First-principles data

Task: estimate the r2SCAN meta-GGA result for Ge₃C in P-6m2, no. 187.
Answer: formation energy 0.59 eV per atom

Task: estimate the DFT (PBE) result for Li₄Pt₂AgAl in R-3m, no. 166 (remark: doubtful: it includes the strain energy of another functional's geometry).
Answer: formation energy -0.43 eV per atom

Q: What does SevenNet-l3i5 (machine-learned potential) give for LaYCu₂Sb₄ in P4mm, no. 99?
A: The mean atomic volume is 24.1 A^3/atom.

Q: What does DFT (PBEsol) give for an ultrathin sheet of ZrSSe (remark: doubtful)?
A: The ionization potential is 5.74 eV.